Computed values

r2SCAN+rVV10 predicts that polar orthorhombic (Pca2_1) ZrO2, Y on 6.25% of cation sites, Ga on 6.25% of cation sites, compensating O vacancies on 3.12% of O sites (stress-free, one quasi-random Zr28Y2Ga2O62 cell, uniform polarization reversal with oxygen crossing the cation planes, through Pbcm) (remark: not checked against measurements) has an energy barrier for polarization reversal of 134.7 meV per formula unit, a reaction energy of polarization switching, E_final − E_initial, without dopant rearrangement of 39.4 meV per formula unit and a spontaneous polarisation along c, taken as half the switched charge of 77.5 μC/cm².
HSE06 on r2SCAN+rVV10 geometries predicts that the noncentrosymmetric orthorhombic Pca2₁ polymorph of Hf0.5Zr0.5O2 ((001) film at +2% biaxial strain, one quasi-random Hf16Zr16O64 cell, uniform polarization reversal with the polar and spacer layers swapping roles) (remark: not checked against measurements; the path passes a structure below both polar states; may be too low, as this method's own top may lie elsewhere) has an energy barrier for polarization reversal of 10.7 meV per formula unit.
DFT-LDA gives Cd-doped wurtzite ZnO with Cd on 4.17% of cation sites (stress-free, one quasi-random Zn46Cd2O48 cell, lowest unconstrained path found for polarization reversal in 48 formula units) (remark: not checked against measurements) an energy barrier for polarization reversal of 64.3 meV per formula unit.
r2SCAN meta-GGA gives Pca2₁ Hf0.5Zr0.5O2 with 6.25% Al on cation sites, compensated by vacancies on 1.56% of O sites ((001) film at 0% biaxial strain, one quasi-random Hf15Zr15Al2O63 cell, uniform polarization reversal through the tetragonal structure) (remark: not checked against measurements; the tetragonal structure is distorted) an energy barrier for polarization reversal of 44.5 meV per formula unit, a reaction energy of polarization switching, E_final − E_initial, without dopant rearrangement of 36.1 meV per formula unit and a spontaneous polarisation along c, taken as half the switched charge of 41.0 μC/cm².
DFT-LDA gives Pca2₁ ZrO2 with 6.25% Y on cation sites, compensated by vacancies on 1.56% of O sites ((111) film at +1% biaxial strain, one quasi-random Zr30Y2O63 cell, uniform polarization reversal with oxygen crossing the cation planes, through Pbcm) (remark: not checked against measurements) an energy barrier for polarization reversal of 144.0 meV per formula unit, a reaction energy of polarization switching, E_final − E_initial, without dopant rearrangement of -0.4 meV per formula unit and a spontaneous polarisation along c, taken as half the switched charge of 68.1 μC/cm².
HSE06 on r2SCAN+rVV10 geometries gives Pca2₁ ZrO2 with 3.12% Sr on cation sites, compensated by vacancies on 1.56% of O sites ((001) film at -2% biaxial strain, one quasi-random Zr31SrO63 cell, uniform polarization reversal with the polar and spacer layers swapping roles) (remark: not checked against measurements) an energy barrier for polarization reversal of 47.5 meV per formula unit.
DFT-LDA predicts that Y-doped wurtzite GaN with Y on 8.33% of cation sites ((0001) film at +3% biaxial strain, one quasi-random Ga44Y4N48 cell, lowest unconstrained path found for polarization reversal in 48 formula units) (remark: not checked against measurements) has an energy barrier for polarization reversal of 86.9 meV per formula unit.
GGA-PBEsol predicts that polar orthorhombic (Pca21) HfO2 ((001) film at -1% biaxial strain, uniform polarization reversal with the polar and spacer layers swapping roles) (remark: not checked against measurements) has an energy barrier for polarization reversal of 82.8 meV per formula unit and a spontaneous polarisation along c, taken as half the switched charge of 57.5 μC/cm².
GGA-PBEsol gives wurtzite Al0.75Sc0.25N with Y on 8.33% of the cation sites ((0001) film at -2% biaxial strain, one quasi-random Al32Sc12Y4N48 cell, uniform polarization reversal through the layered hexagonal structure) (remark: not checked against measurements) an energy barrier for polarization reversal of 371.2 meV per formula unit and a reaction energy of polarization switching, E_final − E_initial, without dopant rearrangement of 12.7 meV per formula unit.
GGA-PBEsol predicts that polar orthorhombic (Pca21) HfO2 with Ti on 6.25% of the cation sites ((111) film at +1% biaxial strain, one quasi-random Hf30Ti2O64 cell, lowest unconstrained path found for polarization reversal in 32 formula units) (remark: not checked against measurements) has an energy barrier for polarization reversal of 55.0 meV per formula unit.
GGA-PBEsol gives Gd-doped wurtzite Al0.75Sc0.25N with Gd on 8.33% of cation sites (stress-free, one quasi-random Al32Sc12Gd4N48 cell, lowest unconstrained path found for polarization reversal in 48 formula units) (remark: not checked against measurements) an energy barrier for polarization reversal of 61.1 meV per formula unit.
HSE06 on r2SCAN+rVV10 geometries gives B-doped wurtzite AlN with B on 4.17% of cation sites ((0001) film at +1% biaxial strain, one quasi-random Al46B2N48 cell, uniform polarization reversal through the layered hexagonal structure) (remark: not checked against measurements) an energy barrier for polarization reversal of 355.1 meV per formula unit.
GGA-PBEsol gives B-doped wurtzite GaN with B on 16.7% of cation sites ((0001) film at +1% biaxial strain, one quasi-random Ga40B8N48 cell, uniform polarization reversal through the layered hexagonal structure) (remark: not checked against measurements) an energy barrier for polarization reversal of 389.4 meV per formula unit and a reaction energy of polarization switching, E_final − E_initial, without dopant rearrangement of 2.5 meV per formula unit.
DFT-LDA predicts that Mg-doped wurtzite ZnO with Mg on 66.7% of cation sites ((0001) film at +2% biaxial strain, one quasi-random Mg32Zn16O48 cell, lowest unconstrained path found for polarization reversal in 48 formula units) (remark: not checked against measurements; its saddle is one of uniform reversal) has an energy barrier for polarization reversal of 29.9 meV per formula unit.
r2SCAN meta-GGA predicts that polar orthorhombic (Pca21) HfO2 with Sr on 3.12% of the cation sites and compensating vacancies on 1.56% of the O sites ((001) film at 0% biaxial strain, one quasi-random Hf31SrO63 cell, uniform polarization reversal with the polar and spacer layers swapping roles) (remark: not checked against measurements) has an energy barrier for polarization reversal of 46.4 meV per formula unit, a reaction energy of polarization switching, E_final − E_initial, without dopant rearrangement of 20.1 meV per formula unit and a spontaneous polarisation along c, taken as half the switched charge of 47.6 μC/cm².
DFT-LDA predicts that Pca2₁ ZrO2 with 6.25% Al on cation sites, compensated by vacancies on 1.56% of O sites ((001) film at +1% biaxial strain, one quasi-random Zr30Al2O63 cell, uniform polarization reversal with oxygen crossing the cation planes, through Pbcm) (remark: not checked against measurements) has an energy barrier for polarization reversal of 131.0 meV per formula unit, a reaction energy of polarization switching, E_final − E_initial, without dopant rearrangement of 13.9 meV per formula unit and a spontaneous polarisation along c, taken as half the switched charge of 72.4 μC/cm².
r2SCAN+rVV10 gives Pca2₁ HfO2 with 6.25% Al on cation sites, compensated by vacancies on 1.56% of O sites ((111) film at 0% biaxial strain, one quasi-random Hf30Al2O63 cell, lowest unconstrained path found for polarization reversal in 32 formula units) (remark: not checked against measurements) an energy barrier for polarization reversal of 44.3 meV per formula unit.
HSE06 on r2SCAN+rVV10 geometries predicts that polar orthorhombic (Pca21) HfO2 with In on 12.5% of the cation sites and compensating vacancies on 3.12% of the O sites (stress-free, one quasi-random Hf28In4O62 cell, uniform polarization reversal with oxygen crossing the cation planes, through Pbcm) (remark: not checked against measurements) has an energy barrier for polarization reversal of 179.5 meV per formula unit.
HSE06 on r2SCAN+rVV10 geometries predicts that polar orthorhombic (Pca2_1) ZrO2, La on 6.25% of cation sites, Si on 3.12% of cation sites, compensating O vacancies on 1.56% of O sites (stress-free, one quasi-random Zr29La2SiO63 cell, uniform polarization reversal through the tetragonal structure) (remark: not checked against measurements; probably an upper bound) has an energy barrier for polarization reversal of 34.2 meV per formula unit.
r2SCAN+rVV10 predicts that Ce-substituted Pca2₁ Hf0.5Zr0.5O2, 3.12% of cation sites (stress-free, one quasi-random Zr16Hf15CeO64 cell, uniform polarization reversal with oxygen crossing the cation planes, through Pbcm) (remark: not checked against measurements) has an energy barrier for polarization reversal of 146.1 meV per formula unit, a reaction energy of polarization switching, E_final − E_initial, without dopant rearrangement of 0.0 meV per formula unit and a spontaneous polarisation along c, taken as half the switched charge of 67.7 μC/cm².
r2SCAN meta-GGA gives wurtzite AlN with Lu on 8.33% of the cation sites ((0001) film at -2% biaxial strain, one quasi-random Al44Lu4N48 cell, lowest unconstrained path found for polarization reversal in 48 formula units) (remark: not checked against measurements) an energy barrier for polarization reversal of 78.3 meV per formula unit.
r2SCAN meta-GGA gives Gd-doped wurtzite Al0.75Sc0.25N with Gd on 2.08% of cation sites (stress-free, one quasi-random Al35Sc12GdN48 cell, uniform polarization reversal through the layered hexagonal structure) (remark: not checked against measurements) an energy barrier for polarization reversal of 137.4 meV per formula unit and a reaction energy of polarization switching, E_final − E_initial, without dopant rearrangement of 9.3 meV per formula unit.
GGA-PBEsol predicts that wurtzite GaN with Ca on 8.33% of the cation sites and Si on 8.33% of the cation sites (stress-free, one quasi-random Ga40Ca4Si4N48 cell, uniform polarization reversal through the layered hexagonal structure) (remark: not checked against measurements) has an energy barrier for polarization reversal of 397.4 meV per formula unit, a reaction energy of polarization switching, E_final − E_initial, without dopant rearrangement of 0.7 meV per formula unit and a spontaneous polarisation along c, taken as half the switched charge of 132.1 μC/cm².
r2SCAN meta-GGA gives o-ZrO2:Ce (Pca2₁, 12.5% of cations) with the dopants filling successive neighbouring cation planes stacked along [100] (stress-free, Zr28Ce4O64 cell, uniform polarization reversal with the polar and spacer layers swapping roles) (remark: not checked against measurements) an energy barrier for polarization reversal of 25.4 meV per formula unit, a reaction energy of polarization switching, E_final − E_initial, without dopant rearrangement of -0.1 meV per formula unit and a spontaneous polarisation along c, taken as half the switched charge of 47.6 μC/cm².